{"compound": "Ru(dmpd)2 adsorbed on Ru(0001) precovered with 3.8 NH per nm²", "system": "1.59 nm² cell, dmpd: 2,4-dimethylpentadienyl", "method": "rev-vdW-DF2", "shortest adsorbate-to-substrate C–Ru bond distance [Å]": 2.20, "shortest adsorbate-to-substrate H–Ru bond distance [Å]": 1.95, "intramolecular C–H bond length of the adsorbed species [Å]": 1.15, "d_max(C-C) within the adsorbate [Å]": 1.51, "intramolecular Ru–H bond length of the adsorbed species [Å]": 2.01, "d_max(Ru-C) within the adsorbate [Å]": 2.24}